Calculated properties

gas-phase dissociative ionization e⁻ + Mo(acac) → Mo + acac⁺ (rearranged) + 2 e⁻, acac: acetylacetonato
functional: r2SCAN-D4//ωB97X-D3(BJ)
remark: not checked against measurements; a ground state's spin is unsure
thermochemical threshold energy at 0 K: 11.48 eV

zinc blende indium monophosphide in No. 216, indium-vacancy-assisted migration of indium-site germanium, path: the lowest for long-range travel, charge -2
functional: HSE06
migration barrier: 2.73 eV

methylated amorphous SiO2 (a model of SiOCH), with 2.8 Si-CH3 and 1.4 OH per nm², 2,2,6,6-tetramethyl-3,5-heptanedione (enol) adsorbed, 1.45 nm² cell, gas at 10 Pa
functional: transition-state theory on HSE06-D3(BJ)//r2SCAN+rVV10
remark: not checked against measurements; one patch of a glass that a learned potential made; the slab may have a lower form
log10 of the equilibrium fractional coverage by the intact molecule, ignoring reactions (250 °C): -4.5

Mo_3/F-TiN(111) (full F layer on the next N sites), most stable cluster geometry obtained, surface reaction not included
functional: RPBE
remark: the same calculation in r2SCAN+rVV10 missed its lab check; rests on an intact structure that is metastable against reacting with the surface; a cluster changed between flat and heaped in this method; an idealized termination
binding energy per atom against isolated adatoms (positive if bound): 2.01 eV
energy to detach one atom as an isolated adatom: 2.41 eV
energy per atom relative to the bulk metal: 3.63 eV
binding energy per atom against free atoms (positive if bound): 2.02 eV

bare (0001) β-Si<sub>3</sub>N<sub>4</sub>, C atom (bonded to 3 H and N; 2.0 Å above the adsorbate-free surface's top heavy atom) of intact adsorbed SiMe3(NMe2), θ = 0.67 nm⁻²
functional: HSE06 ΔSCF on r2SCAN+rVV10 geometries
remark: its lab check passed, but had no case like this; the surface is metastable, as it has a lower form; at best metastable, as a reacted form is lower
core-level C 1s binding energy (from the vacuum level of the adsorbate-free surface, calibrated to one measured line): 291.43 eV

nickel monoaluminide (NiAl) in No. 221, H atoms randomly occupying interstitial sites, mean over directions with stationary atoms, 2.8 defects for every 100 sites of the host lattice
functional: LDA + Kubo-Greenwood on PBEsol geometries
remark: not checked against measurements
residual resistivity: 4.3 μΩ cm
residual resistivity per defect concentration: 1.5 μΩ cm per % of sites

In-Ga-O in the amorphous phase (In:Ga at. ratio 1:2), O vacancy holding one H (charge 0; as H on metal; the missing O was bonded to 2 In and 1 Ga; nearest metals In at 1.8 Å, Ga at 1.9 Å, In at 2.4 Å, Ga at 3.2 Å and Ga at 3.3 Å)
functional: r2SCAN
remark: not checked against measurements; a learned potential made the glass; it may ionize in a larger cell; this form is never the stable one in HSE06
standard deviation of the whole ESR pattern from In, Ga and H hyperfine splittings: 162.1 mT
standard deviation of the whole ESR pattern from In, Ga and H hyperfine splittings (without the nucleus that adds most): 120.0 mT
participation ratio of the spin (as a share of a cell of about 180 atoms): 0.041

gas-phase ion-pair formation e⁻ + dmp → (CH3)2NCH2CH2⁺ (rearranged) + CH2⁻ + e⁻, parent molecule: 3-dimethylaminopropyl radical
functional: B2GP-PLYP-D3(BJ)//ωB97X-D3(BJ)
remark: not checked against measurements
thermochemical threshold energy at 0 K: 8.22 eV

gas-phase unimolecular decomposition of the TiF(NH<sub>3</sub>) cation to Ti(NH<sub>3</sub>) + F⁺
functional: ωB97M-V//ωB97X-D3(BJ)
remark: not checked against measurements
dissociation energy at 0 K: 17.81 eV

aqueous Ge-O scission with the HF/H<sub>3</sub>O⁺ pair as the etchant (GeCl<sub>3</sub>-OGeH<sub>3</sub> cluster for GeO<sub>2</sub>), explicit solvation by 3 extra waters, 1 molar etchant in preassociated form, associative channel
functional: B3LYP-D4/C-PCM
remark: this method missed its lab check
Gibbs energy rise at 25 °C (between the two points that set ωB97M-V's barrier): 49.3 kJ/mol

the reaction SiI2CH2CHCH2* → CH2CHCH2* + SiI2* on Si-terminated NiSi2(111)
functional: harmonic transition-state theory on rev-vdW-DF2
remark: this method missed its lab check on barriers; a reactant or product has no intact minimum; further bonds break past the saddle
log10 of the forward rate constant in s⁻¹ (200 °C): 4.1
log10 of the forward rate constant in s⁻¹ (300 °C): 5.9
log10 of the forward rate constant in s⁻¹ (400 °C): 7.2

arsenic(III) selenide (As<sub>2</sub>Se<sub>3</sub>) in No. 12, point defect O<sub>Se</sub>, 4i lattice site bonded to 3 As, mean bond length 2.64 Å, formation energies referenced to the elements in their standard phases
functional: r2SCAN+rVV10 with HSE06 band edges
remark: a lower state may be missing; not checked against measurements
formation energy with Fermi level in mid gap: -1.09 eV
most stable charge with Fermi level in mid gap: 0.00 e

low-density a-InGaZnO<sub>4</sub> (ρ = 5.24 g/cm³), O atom (of those within 4 Å) whose 1s level changes most at an O vacancy holding one H (charge -1; with two electrons trapped on metals)
functional: LAK ΔSCF on r2SCAN geometries
remark: not checked against measurements; a learned potential made the glass; without the cell's charged background, about 0.2 eV higher per unit of positive charge; some sites may ionize in a larger cell; some sites include a lasting rearrangement of the glass; most sites are probably less stable than at charge +1
core-level O 1s binding-energy shift (relative to its element's mean in the defect-free film, mean over the 4 sites where it's bonded to 1 In, 1 Ga and 1 Zn): -0.36 eV

Sc-substituted wurtzite AlN (12.5% cation-site substitution), cell relaxed to zero stress, single Al<sub>42</sub>Sc<sub>6</sub>N<sub>48</sub> SQS, all units switched together via the layered hexagonal phase
functional: HSE06 on r2SCAN+rVV10 geometries
calculated band gap (at the transition state): 3.89 eV

hydroxylated (0001) surface of α-Al<sub>2</sub>O<sub>3</sub> at a bridging OH coverage of 15.3 nm⁻², band of the O-H stretch of OH bonded to two Al (one mode per cell) at the reacting site after the step O-H* + MoOCl4 → O-MoOCl3* + HCl, 1.4 nm² per periodic cell
functional: PBEsol
remark: the product may have lower forms
mean length of the stretching bonds: 0.970 Å

amorphous 1:1:4 indium-gallium-zinc oxide, O atom (bonded to 2 In and 2 Zn at 1.96 to 2.19 Å), quenched, defect-free, sample ID 3
functional: HSE06 on r2SCAN geometries
remark: such values missed their lab check; a learned potential made the glass
quadrupole coupling C_Q of ¹⁷O: -2.67 MHz

gaseous MoOFCl⁺, cation of: chlorofluorooxomolybdenum
functional: ωB97M-V//ωB97X-D3(BJ)
ground-state spin multiplicity: 2

ZrF<sub>4</sub> in amorphous form, 1.39 nm² slab cell
functional: HSE06-D3(BJ)//r2SCAN+rVV10
remark: one site of one small amorphous model
highest occupied level of the slab (relative to vacuum): -11.84 eV
lowest unoccupied level of the slab (relative to vacuum): -4.78 eV

gaseous W(CO)4⁺, doublet, cation of: tetracarbonyltungsten
functional: ωB97X-D3(BJ)
zero-point energy: 0.893 eV

the reaction MoCp2Cl2* → Mo(cyclo[CCHCHCHCH])CpCl2* + H* on Mo(110)
functional: rev-vdW-DF2
remark: this method missed its lab check; it probably has a faster way to split; no saddle, as the path falls straight to the products; further bonds break past the saddle; the top lies below the separated reactants or products
energy of the proposed path's top above the adsorbed reactant: -0.03 eV
energy of the proposed path's top relative to the gas-phase reactant: -3.31 eV

gas-phase dissociative ionization e⁻ + IrCp(NMe3) → Ir(NMe3) + Cp⁺ + 2 e⁻
functional: B2GP-PLYP-D3(BJ)//ωB97X-D3(BJ)
remark: not checked against measurements; spin-contaminated
thermochemical threshold energy at 0 K: 11.83 eV

gas-phase electron-impact dissociative ionization e + PdF<sub>3</sub> → PdF<sub>2</sub>⁺ + F + 2e
functional: ωB97M-V//ωB97X-D3(BJ)
remark: not checked against measurements; a ground state's spin is unsure
thermochemical threshold energy at 0 K: 13.40 eV

dinickel silicide (Ni<sub>2</sub>Si) in No. 62, randomly distributed substitutional Ni on Si sites, 6.2 defects per 100 lattice sites, i.e. 19% of the Si sublattice
functional: PBEsol
density of states at the Fermi level: 0.61 states/(eV atom)

reaction Ir(Me-amd)(CO)2(g) + 1/2 O3(g) → Ir(s) + CH3NC(CH3)NCH2(g) + 2 CO(g) + 1/2 O2(g) + 1/2 H2O(g), Me-amd: N,N'-dimethylacetamidinate
functional: CCSD(T) with measured sublimation enthalpies
reaction enthalpy at 298 K: -0.01 eV

hydroxyl-covered monoclinic ZrO<sub>2</sub>(-111) with a bridging OH density of 4.5 × 10¹⁴ cm⁻², C atom (bonded to O and Mo; one of 6 alike) of intact adsorbed Mo(CO)6, θ = 0.75 nm⁻²
functional: HSE06 ΔSCF on r2SCAN+rVV10 geometries
remark: not checked against measurements; less sure, as electrons probably drifted into a level that the hole pulls down
core-level C 1s binding-energy shift (relative to C bonded to O and Mo in gaseous hexacarbonylmolybdenum): -0.56 eV

monoclinic (P21/c) ZrO2 with Sr on 6.25% of the cation sites and Mo on 6.25% of the cation sites, stress-free, one quasi-random Zr28Sr2Mo2O64 cell
functional: r2SCAN+rVV10
mean Bader charge of Sr: 1.58 e
mean Bader charge of Zr: 2.68 e
mean Bader charge of Mo: 2.85 e
mean Bader charge of O: -1.31 e

Al<sub>2</sub>O<sub>3</sub> on In<sub>0.5</sub>Ga<sub>0.5</sub>As(001) (cation-term.), O atom (bonded to 4 Al at 1.86 to 2.05 Å; 5.2 Å from the defect's centre; 5.2 Å into the amorphous Al2O3 from the interface) at an O vacancy (charge +2; 5.8 Å into the amorphous Al2O3 from the interface) in a stack
functional: HSE06 ΔSCF
remark: atoms' shifts narrowly missed their lab check; one small model of the interface; the alloy is an ordered stand-in; atoms move off their sites
core-level O 1s binding-energy shift (relative to the same atom without the defect): 1.81 eV

pristine Ru(0001) compared to a-TiO<sub>2</sub> with a surface OH density of 4.1 per nm², initial uptake of tricarbonyl(trimethylenemethane)ruthenium after the inhibitor butylphosphonic acid (100 Pa; a full layer wherever it stays), under 10 Pa of precursor
functional: transition-state theory on optB88-vdW//r2SCAN+rVV10 (no better than guessing on published processes)
remark: r2SCAN+rVV10 missed its lab check on sticking probabilities; first steps on ideal surfaces, not a film's selectivity; one patch of a glass that a learned potential made; this approach missed its lab check on selectivity; uptake on Ru(0001) is rough; uptake on TiO2 may be too high
log10 of the uptake rate on Ru(0001) over that on TiO2 (150 °C): -50.2
log10 of the uptake rate on Ru(0001) over that on TiO2 (250 °C): -40.6

the gas-phase dissociation CrF4⁺ → CrF3⁺ + F
functional: ωB97M-V//ωB97X-D3(BJ)
remark: not checked against measurements; unsure, as CCSD(T) disagrees
dissociation energy at 0 K: 2.92 eV

the gas-phase reaction SiH3(nPr) → SiH2 + C3H8
functional: PBE0-D3(BJ)
reaction enthalpy at 298 K: 233.1 kJ/mol
reaction entropy at 298 K and 1 bar: 148 J/(mol K)

CH2CHC(O)CHCHC(ads) → CH2CHC(O)CHCC(ads) + H(ads) on the Rh(211) surface
functional: optB88-vdW//rev-vdW-DF2
remark: not checked against measurements
reaction energy (each species adsorbed separately): 0.26 eV

gas-phase dissociation WEtCl5 → WEtCl4 + Cl
functional: B2GP-PLYP-D3(BJ)//ωB97X-D3(BJ)
remark: not checked against measurements
bond dissociation energy at 0 K: 2.11 eV